First-principles data

When 2H-ScCuO$_2$ (P6$_3$/mmc, hexagonal) is calculated with DFT-PBEsol (remark: doubtful: two programs disagree under PBEsol), the mean lattice thermal conductivity at 300 K is 18.96 W/(m K), the lattice thermal conductivity across the c axis at 300 K is 16.68 W/(m K), the lattice thermal conductivity along the c axis at 300 K is 23.52 W/(m K) and the mean lattice thermal conductivity at 300 K with a single isotope of each element is 19.35 W/(m K). When MgCdSSe (P3m1) (-1% biaxial strain in the (0001) plane) is calculated with PET-OMAD-S (machine-learned potential), the mean lattice thermal conductivity at 300 K is 7.410 W/(m K), the lattice thermal conductivity across the c axis at 300 K is 7.964 W/(m K), the lattice thermal conductivity along the c axis at 300 K is 6.300 W/(m K) and the mean lattice thermal conductivity at 300 K with a single isotope of each element is 7.618 W/(m K).